According to PBE+D3, a neutral O vacancy in Cu2O [Pn-3m] (48-atom cell, O-rich) (remark: doubtful: it includes the strain energy of another functional's geometry) has a formation energy of 2.23 eV.
At the DFT-PBE level, a neutral cobalt-on-silicon antisite (site 1 of 4) in CoNi3Si4 [#6] (32-atom cell, from the pure elements) (remark: doubtful: it includes the strain energy of another functional's geometry) shows a formation energy of 2.35 eV.
According to DFT-PBE, substitutional arsenic on the sulfur site in ordered HgS0.5Te0.5 [#115] (under -0.5% of biaxial strain in the (001) plane, 1 in 8) has a ΔE_sub of 0.80 eV.
At the GFN1-xTB (tight binding) level, a neutral Ge-on-Si antisite (site 2 of 5) in Ge2Si5 [C2/m] (42-atom cell) shows a calculated largest energy gap near the Fermi level of 0.441 eV and a calculated highest occupied to lowest unoccupied eigenvalue gap of 0.441 eV.
According to DFT-PBE, the (11-20) face of Ba2PCl [#166] (4.6 Å film) has an IP of 2.47 eV.
According to DFT-PBEsol, substitutional cadmium on the indium site in zincblende InSb [#216] (1 in 16) (remark: doubtful) has a total spin moment m_s of the cell of 0.088 Bohr magnetons and a largest local magnetic moment (spin contribution) of 0.004 Bohr magnetons.
At the optB88-vdW level, a neutral Sb-on-Ga antisite in In2Ga2P3Sb [Cmm2] (32-atom cell, from the pure elements) (remark: doubtful: it includes the strain energy of another functional's geometry) shows a formation energy of 2.14 eV.
At the PET-MAD-S 1.6 (machine-learned potential) level, the (10-10) surface of wurtzite AlP [P63mc] (13.5 Å film) shows a specific surface energy of 0.90 J/m^2.
At the HSE06@PBE level, a nanosheet of In5GaSe6 [#8] (1 layer) shows a calculated VBM–CBM gap of 2.26 eV.
According to DFT-r2SCAN, the (10-11) surface of TiO [P-62m] (4.7 Å film) has a density of states within about 0.2 eV of the Fermi energy of 0.601 states/eV per atom.
At the DFT (LDA) level, substitutional aluminum on the silicon site in CrSiTe3 [#148] (1 in 6) (remark: doubtful: the moment doesn't fit the electron count, so bands are partly filled on this k-mesh) shows a total spin moment m_s of the cell of 18.12 Bohr magnetons and a largest local magnetic moment (spin contribution) of 3.478 Bohr magnetons.
At the DFT-PBE level, the (110) face of CuSn4 [#68] (11.3 Å film) shows a density of states within about 0.2 eV of the Fermi energy of 0.465 states/eV per atom.
According to DFT-PBEsol, wurtzite-derived ZnSiN2 has a mean atomic volume of 10.3 Å³/atom.
According to DFT (LDA), the (100) face of RuIr5 [#12] (6.6 Å film) has an avg. NN distance r_NN of 2.629 Å, a slab thickness between the outermost nuclei of 4.270 Å and a shortest interatomic contact of 2.619 Å.
According to DFT-HSE06, a neutral germanium self-interstitial in Sc2Ge2Te5 [#164] (36-atom cell) has a calculated highest occupied to lowest unoccupied eigenvalue gap of 0.000 eV.
According to DFT-PBE, Ti3Sb [Pm-3n] (remark: doubtful: the average over energy may be far from the value at the Fermi level itself, and can even change the other way) has a density of states within about 0.4 eV of the Fermi energy of 1.478 states/eV per atom.